Calculated properties

C40 VSi2 [P6422] was studied in PBEsol, where its density of states within about 0.4 eV of the Fermi level equals 0.475 states/eV per atom.
F1 Ir1 S1 [No. 156] was studied in HSE06+D3(BJ), where its computed band gap equals 2.3 eV.